DFT results

Formula & System & Functional & Remark & Result \\
\hline
amorphous multicomponent oxide with In, Ga and Zn cations in a mole ratio of 3:2:1 & O atom (bonded to 1 In, 1 Ga and 1 Zn; 2.46 Å from the defect) at an O vacancy (charge +2; the missing O was bonded to 1 In, 2 Ga and 1 Zn; nearest metals In at 2.3 Å, Ga at 2.3 Å, Ga at 2.4 Å, Zn at 2.9 Å and Ga at 3.0 Å) & r2SCAN & such values missed their lab check; a learned potential made the glass & quadrupole coupling C_Q of ¹⁷O 5.25 MHz; field-gradient asymmetry η 0.42 \\
amorphous multicomponent oxide with In, Ga and Zn cations in a mole ratio of 1:2:1 & O atom (bonded to 3 In and 1 Ga; to 2 In and 1 Ga without the defect; 2.92 Å from the defect) at an O vacancy holding two H (charge 0; as two H on metals; the missing O was bonded to 2 In, 1 Ga and 1 Zn; nearest metals Zn at 2.1 Å, In at 2.2 Å, Ga at 2.3 Å, In at 2.4 Å and In at 3.3 Å) & LAK on r2SCAN geometries & such values missed their lab check; a learned potential made the glass & quadrupole coupling C_Q of ¹⁷O -2.53 MHz \\
amorphous In-Zn-O with In:Zn = 1:1 & O atom (bonded to 3 In; to 4 In without the defect; 2.03 Å from the defect) at an O vacancy holding two H (charge 0; as two H on metals; the missing O was bonded to 3 In; nearest metals In at 1.9 Å, In at 2.3 Å, In at 2.4 Å, Zn at 3.2 Å and Zn at 3.3 Å) & HSE06 on r2SCAN geometries & such values missed their lab check; a learned potential made the glass; includes a lasting rearrangement of the glass & quadrupole coupling C_Q of ¹⁷O 6.35 MHz \\
amorphous multicomponent oxide with In, Ga and Zn cations in a mole ratio of 4:1:1 & O atom (bonded to 3 In at 2.05 to 2.22 Å), defect-free, quenched sample 7 & r2SCAN with semicore states & such values missed their lab check; a learned potential made the glass & quadrupole coupling C_Q of ¹⁷O 5.68 MHz \\